Calculated properties

| Crystal | System | Method | Remark | Result |
|---|---|---|---|---|
| Ru_Ti at the coincidence-site interface between C54 TiSi₂(001) and bilayer graphene | substituting for Ti 3.7 Å from the interface plane, one solute atom per 0.59 nm², matched at 1:4 surface cells, rotated by 0.1°, graphene strained by -2.8% and -3.4%, with a the shortest axis and c the longest | r2SCAN+rVV10 | not checked against measurements; an idealized interface, with no sites tried inside the graphene | segregation energy relative to a substitutional site in bulk TiSi₂ (negative = favorable segregation) 0.58 eV |
| Co on the Si site at the (131) twin boundary in C54 TiSi₂ | solute coverage of one atom per 0.73 nm², a < b < c setting | RPBE | not checked against measurements | energy change on moving the solute from a substitutional site in bulk TiSi₂ to the most stable segregation site -1.29 eV |